Calculations on a surface N atom (bonded to 2 H and Si, and to Zr of the adsorbate; donating an H bond to N; level with the adsorbate-free surface's top heavy atom; one of 3 alike) beside the adsorbed product of the step N-H* + ZrCl4 → N-ZrCl3* + HCl on β-Si₃N₄(0001) (6.0 NH₂/nm², 6.0 NH/nm²) (surface coverage 0.67 nm⁻²) with r2SCAN+rVV10 (remark: the product may have lower forms) yield a bond length N-H of 1.01 Å, a bond length N-Si of 1.74 Å, a bond length N-Zr (to the adsorbate) of 2.46 Å and a hydrogen-bond length from H to its acceptor (donated to N) of 2.26 Å.